| crystal | space group | case | functional | remark | result |
|---|---|---|---|---|---|
| hydroxylated monoclinic ZrO2(-111), with 4.5 bridging OH per nm² | - | reaction Ru(EtCp)(NC4H4) → Ru(NC4H4)* + EtCp* (Ru(EtCp)(NC4H4) = (ethylcyclopentadienyl)(pyrrolyl)ruthenium), 1.33 nm² cell, gas at 10 Pa | transition-state theory on rev-vdW-DF2//r²SCAN+rVV10 | this method missed its lab check on sticking probabilities; the product can fall back, so it assumes a further step that takes 1 s; with estimated vibrations | log10 of the net rate per site in s⁻¹, ignoring competing reactions (150 °C) -31.0; log10 of the net rate per site in s⁻¹, ignoring competing reactions (250 °C) -26.8; log10 of the net rate per site in s⁻¹, ignoring competing reactions (350 °C) -24.7; log10 of the net rate per site in s⁻¹, ignoring competing reactions (450 °C) -23.2 |
| amorphous Si₃N₄ bearing 4.3 NH₂ groups and 4.3 NH groups per square nanometer | - | surface N atom (bonded to 2 H and 2 Si; donating an H bond to O; 1.0 Å below the adsorbate-free surface's top heavy atom) beside reacted hexafluoroacetylacetone (enol) (split into C5HF6O2 (with no bond to the surface) and H (on N)), surface coverage 0.86 nm⁻² | HSE06 ΔSCF on r²SCAN+rVV10 geometries | its lab check passed, but had no case like this; one small patch, and a learned potential made the glass; the surface is metastable, as it has a lower form; other products may be lower | core-level N 1s binding energy (from the vacuum level of the adsorbate-free surface, calibrated to one measured line) 403.33 eV; core-level N 1s binding-energy shift (relative to the substrate's own line) 2.26 eV |
| (La, Cl) co-doped rutile TiO₂ with 2 La replacing Ti and 2 Cl replacing O in 8 formula units | - | space group P1, fully optimized lattice, most stable atomic arrangement found | DD-PBE0 on r²SCAN+rVV10 geometries | not checked against measurements; the rutile cell is probably only metastable; the rutile cell is partly reconstructed | computed band gap 4.4 eV |
| Si/Ti-terminated Ti₅Si₃(0001) with adsorbed CH₃C(CH₃)O | - | - | detailed balance with unit sticking on optB88-vdW//rev-vdW-DF2 | the same calculation in rev-vdW-DF2 missed its lab check on binding energies; the program warned about an electronic state | log10 of the desorption rate constant in s⁻¹ (200 °C) -10.6; log10 of the desorption rate constant in s⁻¹ (300 °C) -5.6; log10 of the desorption rate constant in s⁻¹ (400 °C) -2.1 |
| the gas-phase dissociative ionization e⁻ + SiCl2(AsH3) → SiCl2⁺ + AsH3 + 2 e⁻ | - | - | ωB97M-V//ωB97X-D3(BJ) | not checked against measurements | thermochemical threshold energy at 0 K 9.77 eV |
| an isolated pair of neutral Ga and Tl atoms | - | lowest electronic state found, head-on collision, by centre-of-mass energy | scalar-relativistic Hartree-Fock | not checked against measurements | distance of closest approach (at 300 eV) 0.927 Å; distance of closest approach (at 1000 eV) 0.681 Å; distance of closest approach (at 3000 eV) 0.502 Å |
| single Rh adatom on a free-standing pristine 1T-PtSe₂ monolayer | - | - | r²SCAN+rVV10 | this method missed its lab check; may not be converged | binding energy (at its deepest site, against the free atom, positive if bound) 3.16 eV; energy relative to the free atom (at the transition state for passing through) -1.58 eV; energy relative to bulk Rh (at its deepest site) 2.63 eV; energy relative to bulk Rh (at the transition state for passing through) 4.21 eV |
| ZrN | Fm-3m | free-standing 1.83 nm thick (100) film, 8 atomic layers, 300 K, current along [001] | PBEsol on rescaled r²SCAN geometries | not checked against measurements | ballistic conductance per width (Fermi level shifted by -0.2 eV) 21.7 G₀/nm; ballistic conductance per width (Fermi level shifted by -0.1 eV) 22.1 G₀/nm; ballistic conductance per width (Fermi level shifted by +0.1 eV) 22.8 G₀/nm; ballistic conductance per width (Fermi level shifted by +0.2 eV) 23.8 G₀/nm |
| an isolated pair of neutral Ge and Zr atoms | - | lowest electronic state found, relative to the separate atoms | scalar-relativistic PBE0 | not checked against measurements | interaction energy (0.3 Å apart) 8167.8 eV; interaction energy (0.35 Å apart) 5513.6 eV; interaction energy (0.4 Å apart) 3817.0 eV; interaction energy (0.45 Å apart) 2726.8 eV; interaction energy (0.5 Å apart) 2015.9 eV; interaction energy (0.6 Å apart) 1091.6 eV |
| monoclinic β-Ga₂O₃ (C2/m) with 2.5% of the Ga atoms replaced by W (9.5×10²⁰ cm⁻³) | - | ordered array of neutral impurities, 6 nearest-neighbor O, pure host's r2SCAN lattice, spin-orbit coupling neglected | TASK on r²SCAN geometries | not checked against measurements | mean energy of the minority-spin W d level in the conduction band (above the valence band edge) 7.20 eV; bottom of the minority-spin W d level in the conduction band (above the valence band edge) 6.92 eV; top of the minority-spin W d level in the conduction band (above the valence band edge) 7.54 eV; filling of the minority-spin W d level in the conduction band 0.0 %; share on W of the minority-spin W d level in the conduction band 52 % |
| clean (0001) facet of Ru | - | reaction CH3O3S* → CH3* + O3S* at a full inhibitor layer of methanesulfonic acid (bound by MeSO3H → CH3SO3* + ½ H2; 5.7 per nm²), lateral cell area: 1.57 nm² | transition-state theory on r²SCAN+rVV10 | this method missed its lab check on layers' densities and losses; a product that is written as adsorbed lies loose; faster ways of decomposing weren't searched; the product can fall back, so it assumes a further step that takes 1 s; the products may lie far above their lowest places | log10 of the net rate per site in s⁻¹, ignoring competing reactions (150 °C) -14.0; log10 of the net rate per site in s⁻¹, ignoring competing reactions (250 °C) -11.3; log10 of the net rate per site in s⁻¹, ignoring competing reactions (350 °C) -9.5; log10 of the net rate per site in s⁻¹, ignoring competing reactions (450 °C) -8.2 |
| AlN | F-43m | Sn_N at the (111) intrinsic stacking fault, net charge -1, measured from its energy in the bulk on whichever side of the polar fault is lower in energy | r²SCAN (VASP) | not checked against measurements; uncertain by about 0.02 eV from the potential step across the fault | site energy (0.3 Å from the fault's middle towards the anion face, in hexagonal stacking) 0.602 eV; site energy (2.2 Å from the fault's middle towards the cation face, in hexagonal stacking) 0.621 eV; site energy (2.8 Å from the fault's middle towards the anion face, in cubic stacking) 0.144 eV; site energy (4.7 Å from the fault's middle towards the cation face, in cubic stacking) 0.435 eV; site energy (12.3 Å from the fault's middle towards the cation face, in cubic stacking) 0.526 eV |
| gas-phase ion-pair formation e⁻ + SiH3CH2SiH2Me → SiH3CH2SiHCH3⁺ (rearranged) + H⁻ + e⁻ | - | parent molecule: 1,3-disilabutane | B2GP-PLYP-D3(BJ)//ωB97X-D3(BJ) | not checked against measurements | thermochemical threshold energy at 0 K 9.57 eV |
| Si₄₆N₃₂C₂₆H₂₈ model of a-SiCN:H at 21 at% H | - | reaction Si-H + H2O → Si-OH + H2 of one molecule with one Si-H bond, mean of representative bonds, n = 3 | PBE0-D3(BJ) on r²SCAN+rVV10 geometries | the same calculation in r2SCAN+rVV10 missed its lab check on reaction energies; the glass is a bond-switching model; this glass's gap and easiest reactions may be those of defects; many such bonds gave no path | reaction energy (from the free gas and the empty glass, with the by-product removed to the gas, negative if favourable) -0.74 eV |
| CH₃ on Si-terminated Mo₅Si₃(110) | - | - | detailed balance with unit sticking on rev-vdW-DF2 | this method missed its lab check on binding energies | log10 of the desorption rate constant in s⁻¹ (200 °C) -7.3; log10 of the desorption rate constant in s⁻¹ (300 °C) -3.1; log10 of the desorption rate constant in s⁻¹ (400 °C) -0.2 |
| Ge(110), with one H on each top Ge atom | - | etch step (*Ge)(*GeH)2GeH + HCl(g) → (*Ge)(*GeH)GeHCl + *GeH2 (HCl breaking the Ge-Ge chain bond), 1.36 nm² cell | r²SCAN+rVV10 | - | Ge-Cl distance at the transition state (a bond that the reaction forms) 2.75 Å; Ge-H distance at the transition state (a bond that the reaction forms) 1.71 Å; Cl-H distance at the transition state (a bond that the reaction breaks) 2.00 Å; Ge-Ge distance at the transition state (a bond that the reaction breaks) 3.01 Å; lower bound on the transition state's imaginary frequency 451 cm-1 |
| CSi | F-43m | struck C lattice atom, single 46.9 eV recoil event, 4 Si nearest neighbours, 184-atom supercell at 0 K, initial velocity ~3° from [-1-1-1] and 3° from the vector to one of those neighbours, aimed to miss the Si atom 1.9 Å ahead by 0.1 Å | HSE06 on r²SCAN geometries | not checked against measurements | energy stored in the relaxed damage 14.75 eV |
| outward hopping of H at the Si termination of PtSi(011) | - | axes b < a < c, 1.3 H atoms/nm², from its most stable site 2.37 to 4.73 Å deep to that up to 2.37 Å deep, no tunneling | RPBE + harmonic transition-state theory on rescaled rev-vdW-DF2 geometries and vibrations | not checked against measurements; a lower route may have been missed | log10 of the rate constant in s⁻¹ (200 °C) 9.5; log10 of the rate constant in s⁻¹ (300 °C) 10.0; log10 of the rate constant in s⁻¹ (400 °C) 10.4 |
| the gas-phase dissociation HfF4(thf) → HfF4 + THF | - | thf: tetrahydrofuran | PBE0-D3(BJ)//ωB97X-D3(BJ) | not checked against measurements | bond dissociation energy at 0 K 0.96 eV |
| clean Si(001)-2×1 | - | band of the Ge-Si stretch of SiH bonded to two Cl and Ge (mixed with the skeletal bend at SiH bonded to two Cl and Ge; one mode per cell) at the reacting site after the step SiH2Cl2(g) → SiHCl2* + H* (at the two atoms of one dimer (bare Ge and bare Ge)), 2.4 nm² cell | DFT (PBEsol) | the product may have lower forms | mean length of the stretching bonds 2.367 Å |
| amorphous InGaZnO4 of low density (5.24 g/cm³) | - | In atom (bonded to 5 O; 3.72 Å from the defect) at an O vacancy (charge 0; the missing O was bonded to 1 In, 1 Ga and 1 Zn; nearest metals In at 1.4 Å, Ga at 1.4 Å, Zn at 2.6 Å, Zn at 3.4 Å and Zn at 3.5 Å) | DFT (r2SCAN) | such values missed their lab check, which had only other elements; a learned potential made the glass | quadrupole coupling C_Q of ¹¹⁵In 198 MHz; field-gradient asymmetry η 0.86 |
| uncovered (111) face of rhodium | - | N atom (bonded to 2 H and C, and to Rh of the surface) of intact adsorbed aniline, surface coverage 1.01 nm⁻² | PBEsol ΔSCF on r²SCAN+rVV10 geometries | its lab check passed, but had no case like this | core-level N 1s binding energy (from the Fermi level, calibrated to one measured line) 400.27 eV |
| La-doped m-HfO₂ (P21/c), 6.25 cat% La, with 1.56% compensating O vacancies | - | Hf₃₀La₂O₆₃ SQS supercell, one configuration, matched to the polar phase's (001) plane at -3% biaxial strain, own lowest-energy orientation | r²SCAN+rVV10 | not checked against measurements | mean static permittivity (at fixed strain) 17.2; static permittivity normal to the film (at fixed strain, with its long axis along the film's normal and its twofold axis in the film's plane) 15.6; mean optical permittivity 4.64; lowest principal static permittivity (at fixed strain) 15.1; middle principal static permittivity (at fixed strain) 17.8; highest principal static permittivity (at fixed strain) 18.6 |
| Al/Co-terminated CoAl(110) with adsorbed SiO | - | - | rev-vdW-DF2 | - | zero-point energy change on adsorption 0.04 eV; net Bader charge on the adsorbate -0.74 e; work function change on adsorption (one adsorbate per 0.91 nm²) -0.02 eV; highest harmonic wavenumber of the adsorbate 670 cm-1 |